Computed values

monoclinic HfO2 (P21/c), Lu on Hf's site next to Nb on Hf's site, charge -1, spin 1/2, about C1 symmetry, nucleus: O with 3 Hf at 2.11 to 2.27 Å and 1 Nb at 2.21 Å, 2.21 Å from the atom with the most spin by PBEsol on HSE06 geometries → ¹⁷O hyperfine coupling (A_xx + A_yy + A_zz)/3 1.09 MHz, A_dip(¹⁷O) (A∥ = A_iso + 2A_dip) -3.39 MHz, C_Q(¹⁷O) 1.00 MHz, site spin magnetisation (Voronoi-cell integration) 0.034 electrons
theta-Al2O3 (C2/m), Si on Al's site next to Si on Al's site, charge +1, spin 1/2, on the Al site with 4 O at a mean 1.77 Å and the Al site with 4 O at a mean 1.77 Å, about Cs symmetry, nucleus: O with 2 Si at 1.73 Å and 1 Al at 1.88 Å, 1.73 Å from the atom with the most spin by DD-PBE0 on HSE06 geometries (remark: this charge is never the stable one) → ¹⁷O hyperfine coupling (A_xx + A_yy + A_zz)/3 -178 MHz, A_dip(¹⁷O) (A∥ = A_iso + 2A_dip) -18.9 MHz, C_Q(¹⁷O) 4.94 MHz, site spin magnetisation (Voronoi-cell integration) 0.127 electrons
monoclinic zirconia, Y–N defect pair (Y_Zr–N_O), charge -1, spin 1/2, on the O site with 4 Zr at a mean 2.21 Å, about C1 symmetry, nucleus: O with 2 Zr at 2.01 to 2.10 Å and 1 Y at 2.18 Å, 2.68 Å from the atom with the most spin by DD-PBE0 on HSE06 geometries (remark: this charge is never the stable one) → ¹⁷O hyperfine coupling (A_xx + A_yy + A_zz)/3 -7.35 MHz, A_dip(¹⁷O) (A∥ = A_iso + 2A_dip) -4.99 MHz, C_Q(¹⁷O) -0.92 MHz, site spin magnetisation (Voronoi-cell integration) 0.028 electrons
A-lanthanum oxide, H–Zr defect pair (H_i–Zr_La), charge +1, spin 1/2, about C1 symmetry, nucleus: O with 1 Zr at 2.17 Å and 3 La at 2.48 to 2.57 Å, 2.52 Å from the atom with the most spin by PBEsol on HSE06 geometries (remark: this charge is never the stable one) → ¹⁷O hyperfine coupling (A_xx + A_yy + A_zz)/3 -9.17 MHz, A_dip(¹⁷O) (A∥ = A_iso + 2A_dip) -3.99 MHz, C_Q(¹⁷O) -0.81 MHz, site spin magnetisation (Voronoi-cell integration) 0.033 electrons
anatase (titanium dioxide), Ni on the Ti site, charge +1, spin 1/2, about Cs symmetry, nucleus: O with 3 Ti at 1.92 to 2.00 Å, 2.74 Å from the atom with the most spin, mean of 2 alike by HSE (remark: a lower, rearranged state exists) → ¹⁷O hyperfine coupling (A_xx + A_yy + A_zz)/3 -7.27 MHz, A_dip(¹⁷O) (A∥ = A_iso + 2A_dip) -5.35 MHz, C_Q(¹⁷O) -1.21 MHz, EFG asymmetry (V_xx − V_yy)/V_zz 0.79, site spin magnetisation (Voronoi-cell integration) 0.029 electrons, site-projected net spin of s character (PAW sphere) 0.001 electrons
HZO (HfZrO4) (Pc, monoclinic), Y–Ti defect pair (Y_Hf–Ti_Hf), polar orthorhombic phase, Hf and Zr in alternate (001) planes, charge 0, spin 1/2, about C1 symmetry, nucleus: O with 1 Hf at 2.13 Å, 1 Ti at 2.14 Å, 1 O at 2.26 Å and 1 Zr at 2.27 Å, with the most spin by HSE (remark: a lower, rearranged state exists) → ¹⁷O hyperfine coupling (A_xx + A_yy + A_zz)/3 -61.2 MHz, A_dip(¹⁷O) (A∥ = A_iso + 2A_dip) -95.8 MHz, C_Q(¹⁷O) -9.41 MHz, EFG asymmetry (V_xx − V_yy)/V_zz 0.06, site spin magnetisation (Voronoi-cell integration) 0.612 electrons, site-projected net spin of s character (PAW sphere) 0.012 electrons
rutile tin dioxide (P42/mnm, tetragonal), Hg on the Sn site, charge -1, spin 1/2, about C2h symmetry, nucleus: O with 2 Sn at 2.03 Å and 1 Hg at 2.14 Å, 2.14 Å from the atom with the most spin, mean of 2 alike by r2SCAN on HSE06 geometries (remark: in a test radical the isotropic part was over 25% off the all-electron value) → ¹⁷O hyperfine coupling (A_xx + A_yy + A_zz)/3 -77.1 MHz, A_dip(¹⁷O) (A∥ = A_iso + 2A_dip) -25.0 MHz
MgO (Fm-3m), N on O's site next to Na on Mg's site, charge +3, spin 1/2, about C1 symmetry, nucleus: O with 1 N at 1.37 Å and 6 Mg at 2.18 to 2.47 Å, 1.37 Å from the atom with the most spin by DD-PBE0 on HSE06 geometries → ¹⁷O hyperfine coupling (A_xx + A_yy + A_zz)/3 -19.5 MHz, A_dip(¹⁷O) (A∥ = A_iso + 2A_dip) -28.4 MHz, C_Q(¹⁷O) -12.9 MHz, site spin magnetisation (Voronoi-cell integration) 0.145 electrons
monoclinic gallium oxide, Li–Be defect pair (Li_Ga–Be_Ga), charge 0, spin 1/2, on the Ga site with 4 O at a mean 1.84 Å and the Ga site with 4 O at a mean 1.84 Å, about C1 symmetry, nucleus: O with 1 Be at 1.65 Å and 2 Ga at 1.86 to 2.06 Å, 2.32 Å from the atom with the most spin by DD-PBE0 on HSE06 geometries → ¹⁷O hyperfine coupling (A_xx + A_yy + A_zz)/3 -68.4 MHz, A_dip(¹⁷O) (A∥ = A_iso + 2A_dip) -52.6 MHz, C_Q(¹⁷O) 1.49 MHz, site spin magnetisation (Voronoi-cell integration) 0.310 electrons
bixbyite In2O3 (Ia-3), Zr on In's site next to a vacancy of In, charge -1, spin 1/2, on the In site with 6 O at a mean 2.18 Å and the In site with 6 O at a mean 2.19 Å, about C1 symmetry, nucleus: O with 4 In at 2.16 to 2.22 Å, 2.66 Å from the atom with the most spin by PBEsol on HSE06 geometries (remark: this charge is never the stable one) → ¹⁷O hyperfine coupling (A_xx + A_yy + A_zz)/3 -1.59 MHz, A_dip(¹⁷O) (A∥ = A_iso + 2A_dip) -14.2 MHz, site spin magnetisation (Voronoi-cell integration) 0.088 electrons
rutile germanium dioxide (P42/mnm, tetragonal), Y on the Ge site, charge +1, spin 1, about C2v symmetry, nucleus: O with 2 Ge at 1.82 Å and 1 Y at 2.11 Å, 2.88 Å from the atom with the most spin, mean of 2 alike by DD-PBE0 on HSE06 geometries → ¹⁷O hyperfine coupling (A_xx + A_yy + A_zz)/3 -2.22 MHz, A_dip(¹⁷O) (A∥ = A_iso + 2A_dip) -1.69 MHz, site spin magnetisation (Voronoi-cell integration) 0.021 electrons
cubic yttrium oxide, Cu on the Y site, charge -1, spin 1/2, on the Y site with 6 O at a mean 2.28 Å, about C1 symmetry, nucleus: O with 1 Cu at 2.13 Å and 3 Y at 2.24 to 2.34 Å, 2.13 Å from the atom with the most spin by DD-PBE0 on HSE06 geometries → ¹⁷O hyperfine coupling (A_xx + A_yy + A_zz)/3 -33.8 MHz, A_dip(¹⁷O) (A∥ = A_iso + 2A_dip) -12.9 MHz, C_Q(¹⁷O) -2.49 MHz, site spin magnetisation (Voronoi-cell integration) 0.074 electrons